## LiPd5Tl2 [I4/mmm, #139]
DFT (r2SCAN) results
reflectance at 450 nm: 58 %
reflectance at 550 nm: 61 %
reflectance at 633 nm: 66 %
reflectance at 650 nm: 68 %

## La2Zn [C2/m, #12]
DFT (r2SCAN) results
reflectance at 450 nm: 71 %
reflectance at 550 nm: 73 %
reflectance at 633 nm: 69 %
reflectance at 650 nm: 69 %

## La5Ni6 [Cmmm, #65]
DFT (r2SCAN) results
reflectance at 450 nm: 56 %
reflectance at 550 nm: 59 %
reflectance at 633 nm: 61 %
reflectance at 650 nm: 60 %

## Ag5Au12Ba2 [R-3m, #166]
DFT (r2SCAN) results
reflectance at 450 nm: 43 %
reflectance at 550 nm: 71 %
reflectance at 633 nm: 75 %
reflectance at 650 nm: 75 %

## AsS5Sc6 [C2/m, #12]
DFT (r2SCAN) results
reflectance at 450 nm: 12 %
reflectance at 550 nm: 28 %
reflectance at 633 nm: 58 %
reflectance at 650 nm: 63 %

## IrMg3Rh2Sn3 [P-62m, #189]
DFT (r2SCAN) results
reflectance at 450 nm: 38 %
reflectance at 550 nm: 46 %
reflectance at 633 nm: 48 %
reflectance at 650 nm: 49 %

## ScNiGa [Pnma]
DFT (r2SCAN) results
reflectance at 450 nm: 51 %
reflectance at 550 nm: 53 %
reflectance at 633 nm: 54 %
reflectance at 650 nm: 54 %

## AgCaMgPd [F-43m, #216]
DFT (r2SCAN) results
reflectance at 450 nm: 50 %
reflectance at 550 nm: 85 %
reflectance at 633 nm: 91 %
reflectance at 650 nm: 91 %